{"formula": "NaLi3B2F10", "sg": "C2/m", "case": "+1% biaxial strain in the (001) plane", "xc": "HISS", "remark": "without LO-TO splitting", "top optical phonon [cm⁻¹]": 1131}
{"formula": "CaLaYZn", "sg": "I4/mmm", "xc": "PBEsol", "remark": "without LO-TO splitting", "top optical phonon [cm⁻¹]": 175}
{"formula": "CsSrTlCl₆", "sg": "P312, #149", "xc": "PET-MAD-S 1.6+D3(BJ) (machine-learned potential)", "remark": "without LO-TO splitting", "top optical phonon [cm⁻¹]": 238}
{"formula": "RbAcSe2", "sg": "P63/mmc", "xc": "r²SCAN+D4", "remark": "without LO-TO splitting", "top optical phonon [cm⁻¹]": 171}
{"formula": "Ca₂Rh₃Cu", "sg": "R-3m, #166", "xc": "PET-OMat-S (machine-learned potential)", "remark": "without LO-TO splitting", "top optical phonon [cm⁻¹]": 251}
{"formula": "CoCrN₂", "sg": "P6₃mc, #186", "xc": "HSE06", "remark": "doubtful: a missing or small moment may come from starting with too little spin, or none; without LO-TO splitting", "top optical phonon [cm⁻¹]": 937}
{"formula": "Au₄Al₃", "sg": "Immm, #71", "case": "on the lattice of Pd4Al3", "xc": "PET-OMat-S (machine-learned potential)", "remark": "without LO-TO splitting", "top optical phonon [cm⁻¹]": 356}
{"formula": "AuBiS₂", "sg": "R-3m, #166", "case": "+1.5% biaxial strain in the (0001) plane", "xc": "WC", "remark": "without LO-TO splitting", "top optical phonon [cm⁻¹]": 387}
{"formula": "Sr4TeSe3", "sg": "P4/mmm", "xc": "r²SCAN+D3(BJ)", "remark": "without LO-TO splitting", "top optical phonon [cm⁻¹]": 167}
{"formula": "La₄O", "sg": "Pm-3m, #221", "xc": "PBEsol", "remark": "without LO-TO splitting", "top optical phonon [cm⁻¹]": 284}
{"formula": "CuGaSi2O6", "sg": "R32", "xc": "PBEsol", "remark": "without LO-TO splitting", "top optical phonon [cm⁻¹]": 833}
{"formula": "CdHgSTe", "sg": "Pmm2, #25", "case": "+1.6% biaxial strain in the (001) plane, other dimensions held", "xc": "Stillinger-Weber (force field)", "remark": "without LO-TO splitting", "top optical phonon [cm⁻¹]": 358}